Computed values

Mn1 O4 Ra2 (No. 44) by r2SCAN+rVV10 → net moment 0.00 μB per atom
Co1 La2 O6 Ru1 (No. 148) by r2SCAN+U → net moment 0.10 μB per atom